Calculated properties

crystal; case; functional; remark; result
OH-terminated m-HfO2(-111) (terminal OH: 2.3 nm⁻², bridging OH: 2.3 nm⁻²); "surface O atom (bonded to H and Hf, and to Hf of the adsorbate; donating an H bond to O; 0.3 Å above the adsorbate-free surface's top heavy atom) beside intact adsorbed Hf(OMe)4, coverage 0.76 × 10¹⁴ cm⁻²"; r²SCAN ΔSCF on r²SCAN+rVV10 geometries; "its lab check passed, but had no case like this; a bond of the surface opens"; "O 1s core-level binding energy (CLBE, from the surface's pre-adsorption vacuum level, aligned to one measured peak) 536.55 eV; O 1s core-level shift with respect to the substrate line 1.35 eV; initial-state contribution to the O 1s core-level shift relative to the substrate peak 0.31 eV; final-state (screening) contribution to the O 1s binding energy shift from the substrate line 1.04 eV"
hydroxylated m-ZrO2(-111) at a bridging OH coverage of 4.5 nm⁻²; "surface O atom (bonded to 2 Zr, and to Zr of the adsorbate; 0.4 Å below the adsorbate-free surface's top heavy atom) beside the adsorbed product of the step (O)2Zr(NMe2)2* + H2O → (O)2Zr(NMe2)(OH)* + HNMe2 (earlier: Zr(NMe2)4 binds at O-H and loses NMe2 as HNMe2, then the grafted group loses NMe2 as HNMe2 to another O-H), coverage 0.75 × 10¹⁴ cm⁻²"; r²SCAN ΔSCF on r²SCAN+rVV10 geometries; "its lab check passed, but had no case like this; the product may have lower forms"; "O 1s core-level binding energy (CLBE, from the surface's pre-adsorption vacuum level, aligned to one measured peak) 534.24 eV; O 1s core-level shift with respect to the substrate line -0.42 eV; initial-state contribution to the O 1s core-level shift relative to the substrate peak -0.51 eV; final-state (screening) contribution to the O 1s binding energy shift from the substrate line 0.09 eV"
bare amorphous Al2O3; "surface O atom (bonded to 2 Al; 3.7 Å below the adsorbate-free surface's top heavy atom) beside reacted H2O (split into OH (on Al) and H (on O)), coverage 0.90 per nm²"; r²SCAN ΔSCF on r²SCAN+rVV10 geometries; "one small patch, and a learned potential made the glass; other products may be lower"; "O 1s core-level binding energy (CLBE, from the surface's pre-adsorption vacuum level, aligned to one measured peak) 535.55 eV; O 1s core-level shift with respect to the substrate line -1.32 eV; initial-state contribution to the O 1s core-level shift relative to the substrate peak -1.27 eV; final-state (screening) contribution to the O 1s binding energy shift from the substrate line -0.05 eV"
amorphous SiO2 with a surface OH density of 4.1 nm⁻²; "O atom (in a molecule with no bond to the surface; bonded to C and Si; one of 2 alike) of intact adsorbed (3-aminopropyl)triethoxysilane, coverage 0.69 × 10¹⁴ cm⁻²"; PBEsol ΔSCF on r²SCAN+rVV10 geometries; "its lab check passed, but had no case like this; one small patch, and a learned potential made the glass; the surface is metastable, as it has a lower form"; "O 1s core-level binding energy (CLBE, from the surface's pre-adsorption vacuum level, aligned to one measured peak) 537.77 eV; O 1s core-level shift with respect to the substrate line -0.39 eV"
gaseous tricarbonyl(methylcyclopentadienyl)manganese (Mn(MeCp)(CO)3); "O atom (bonded to C; one of 3 alike), molecule in vacuo"; RPBE ΔSCF on r²SCAN+rVV10 geometries; its lab check passed, but lacked some of these elements; "vacuum-referenced O 1s core-level binding energy calibrated against one experimental peak 538.56 eV; oxygen 1s core-electron binding energy shift (ΔCEBE) from O bonded to 2 H in gaseous H2O -1.34 eV"
bare TiN (100) substrate; "O atom (bonded to Ru, and to Ti of the surface; one of 4 alike) of intact adsorbed RuO4, coverage 0.86 × 10¹⁴ cm⁻²"; RPBE ΔSCF on r²SCAN+rVV10 geometries; "its lab check passed, but had no case like this; partly dissociated, with a bond stretched by over 18%"; oxygen 1s electron binding energy below the Fermi level after calibration against a single experimental peak 529.37 eV
amorphous HfO2 between TaN(001) electrodes with 4.8 more O per nm²; "O atom (bonded to 3 Hf at 2.00 to 2.13 Å; 2.4 Å from the defect's centre; 4.1 Å into the amorphous HfO2 from the electrode's outer plane) at interstitial O (2.2 Å into the amorphous HfO2 from the electrode's outer plane) in a stack"; r²SCAN ΔSCF; "atoms' shifts narrowly missed their lab check; one small model of the interface; the stack has a lower, rebuilt form; the oxide's binding energies are probably too high"; O 1s CEBE (zero at EF, scale calibrated to one measured line) 531.15 eV
pristine surface of amorphous InGaZnO4; "O atom (bonded to C; one of 5 alike) of intact adsorbed Mo(CO)6, coverage 0.86 × 10¹⁴ cm⁻²"; PBEsol ΔSCF on r²SCAN+rVV10 geometries; "its lab check passed, but had no case like this; one small patch, and a learned potential made the glass"; "O 1s core-level binding energy (CLBE, from the surface's pre-adsorption vacuum level, aligned to one measured peak) 539.55 eV; O 1s core-level shift with respect to the substrate line 3.47 eV"
Mo(110) surface with a 1/2 ML (2×1) oxygen overlayer in threefold sites; O atom (bonded to C, and to 2 Mo of the surface) of intact adsorbed HCOOH, coverage 0.89 × 10¹⁴ cm⁻²; RPBE ΔSCF on r²SCAN+rVV10 geometries; at best metastable, as a reacted form is lower; oxygen 1s electron binding energy below the Fermi level after calibration against a single experimental peak 532.77 eV
pristine W(110); "O atom (in C5O5W; bonded to C; one of 3 alike) of the adsorbed product of the step W(CO)6 → W(CO)5* + CO*, coverage 0.88 × 10¹⁴ cm⁻²"; r²SCAN ΔSCF on r²SCAN+rVV10 geometries; "its lab check passed, but had no case like this; the product may have lower forms"; oxygen 1s electron binding energy below the Fermi level after calibration against a single experimental peak 532.37 eV
silicon (100) surface (2×1) whose dimers each carry one hydrogen atom and one OH group, with all the groups on the same side of the row; "O atom (in ClMoO2; bonded to Mo; one of 2 alike) of the adsorbed product of the step O-H* + MoO2Cl2 → O-MoO2Cl* + HCl, coverage 0.85 × 10¹⁴ cm⁻²"; PBEsol ΔSCF on r²SCAN+rVV10 geometries; "its lab check passed, but had no case like this; the product may have lower forms; less sure, as electrons probably drifted into a level that the hole pulls down"; O 1s core-level binding energy (CLBE, from the surface's pre-adsorption vacuum level, aligned to one measured peak) 535.39 eV
amorphous HfO2 layer between (001)-oriented TiN electrodes; "O atom (bonded to 2 Hf at 1.99 to 2.11 Å and 1 Ti at 2.11 Å; 2.1 Å into the amorphous HfO2 from the electrode's outer plane) in a stack"; PBEsol ΔSCF on r²SCAN geometries; "atoms' shifts narrowly missed their lab check; one small model of the interface; the stack has a lower, rebuilt form; the oxide's binding energies are probably too high"; O 1s CEBE (zero at EF, scale calibrated to one measured line) 530.70 eV
Ir(111)-(2×2) with 0.25 ML of O in fcc sites; "surface O atom (bonded to 3 Ir, and to Mg of the adsorbate; 0.1 Å above the adsorbate-free surface's top heavy atom) beside intact adsorbed MgCp2, coverage 0.98 × 10¹⁴ cm⁻²"; PBEsol ΔSCF on r²SCAN+rVV10 geometries; "its lab check passed, but had no case like this; partly dissociated, with a bond stretched by over 18%"; oxygen 1s electron binding energy below the Fermi level after calibration against a single experimental peak 530.65 eV
pristine Cu(111); O atom (bonded to 3 Cu of the surface) of the adsorbed product of the step RuO4 → RuO3* + O*, coverage 1.14 × 10¹⁴ cm⁻²; r²SCAN ΔSCF on r²SCAN+rVV10 geometries; "its lab check passed, but had no case like this; the product may have lower forms"; oxygen 1s electron binding energy below the Fermi level after calibration against a single experimental peak 528.68 eV
β-Si3N4(0001) with 6.0 F and 6.0 NH per nm²; "O atom (in C4H12HfO4; bonded to C and Hf, and to Si of the surface) of reacted Hf(OMe)4 (turned into C4H12FHfO4 (with F from the slab, on Si)), coverage 0.67 × 10¹⁴ cm⁻²"; r²SCAN ΔSCF on r²SCAN+rVV10 geometries; "its lab check passed, but had no case like this; other products may be lower"; O 1s core-level binding energy (CLBE, from the surface's pre-adsorption vacuum level, aligned to one measured peak) 538.26 eV
bare Rh(111); "O atom (in MoO2; bonded to Mo, and to Rh of the surface) of the adsorbed product of the step MoO2Cl* → MoO2* + Cl* (earlier: MoO2Cl2 dissociates at its bond to Cl), coverage 1.01 per nm²"; PBEsol ΔSCF on r²SCAN+rVV10 geometries; "its lab check passed, but had no case like this; the product may have lower forms"; oxygen 1s electron binding energy below the Fermi level after calibration against a single experimental peak 529.66 eV
(0001) face of wurtzite-structure ZnO after hydroxylation, carrying 5.6 OH bridges per nm²; "surface O atom (bonded to 3 Zn, and to Ga of the adsorbate; level with the adsorbate-free surface's top heavy atom) beside the adsorbed product of the step O-H* + GaEt3 → O-GaEt2* + C2H6, coverage 0.92 × 10¹⁴ cm⁻²"; PBEsol ΔSCF on r²SCAN+rVV10 geometries; "its lab check passed, but had no case like this; the slab has an unscreened polarization field; the slab's own field lowers the top's lines by roughly 0.2 eV against the substrate's; the product may have lower forms"; "O 1s core-level binding energy (CLBE, from the surface's pre-adsorption vacuum level, aligned to one measured peak) 532.79 eV; O 1s core-level shift with respect to the substrate line -0.74 eV"
4H-SiC(0001) surface with each topmost Si atom capped by one H atom; "O atom (in OH; bonded to H, and to Si of the surface; accepting an H bond from O) of reacted O2 (split into 2 × OH (with H from the slab, on Si)), coverage 1.02 × 10¹⁴ cm⁻²"; r²SCAN ΔSCF on r²SCAN+rVV10 geometries; other products may be lower; O 1s core-level binding energy (CLBE, from the surface's pre-adsorption vacuum level, aligned to one measured peak) 537.65 eV